Computed values

When a W atom (in F4H3N2W; bonded to 4 F and 2 N, and to O of the surface) of the adsorbed product of the step O-WF5* + N2H4 → O-WF4(NHNH2)* + HF (earlier: WF6 binds at O-H and loses F as HF) on α-cristobalite SiO2(101) with 4.9 single silanols per nm² (coverage 0.61 per nm²) is calculated with r2SCAN ΔSCF on r2SCAN+rVV10 geometries (remark: not checked against measurements; the product may have lower forms; less sure for a transition metal in a compound), the initial-state component of the W 4f7/2 binding energy shift with respect to W coordinated by 6 F atoms in gaseous WF₆ is -1.87 eV.